Computed values

According to rev-vdW-DF2//r2SCAN+rVV10, the reaction SiH2(NEt2)2 → SiH(NEt2)2* + H* (SiH2(NEt2)2 = bis(diethylamino)silane) at a full inhibitor layer of (dimethylamino)trimethylsilane (bound by SiMe3(NMe2) → SiC5H14N* + ½ H2; 2.0 per nm²), less one molecule per cell, on clean W(110) surface (1.48 nm² supercell) (remark: not checked against measurements) has a transition-state energy relative to the separated reactants of -3.17 eV, an E_a from the adsorbed state of 0.02 eV, a ΔE_TS = E_TS(with inhibitor) − E_TS(without inhibitor), best site on each surface of 0.24 eV and an adsorbed-product state energy with respect to the isolated reactants of -3.39 eV.
At the rev-vdW-DF2//r2SCAN+rVV10 level, the reaction O-H* + BCl3 → O-BCl2* + HCl (first ligand exchange) on OH-terminated α-Al₂O₃(0001) with a bridging-OH coverage of 15.3 per nm² (1.37 nm² surface cell) (remark: r2SCAN+rVV10 missed its lab check on barriers) shows an activation barrier from the adsorbed state of 0.28 eV and a transition-state energy relative to the separated reactants of -1.12 eV.
At the HSE06 level, the point defect Sb_P in B3 aluminum phosphide (Δμ_i = 0 for all elements, relative to the elemental phases) (remark: not checked against measurements) shows a defect formation energy at mid-gap of 1.51 eV, an energetically most favorable charge state, Fermi level halfway between VBM and CBM of 0.00 e and a formation energy (charge 0, Fermi level at VBM) of 1.51 eV.
According to HISS, an O vacancy in amorphous In-Ga-Zn oxide (In:Ga:Zn = 4:2:3) (168-atom sample no. 4, Fermi level at the conduction band minimum, against ½O2) (remark: a learned potential made the glass; not checked against measurements) has a formation energy of the energetically most favourable site, charge +2 of 2.94 eV and a formation energy of the energetically most favourable site, charge 0 of 2.92 eV.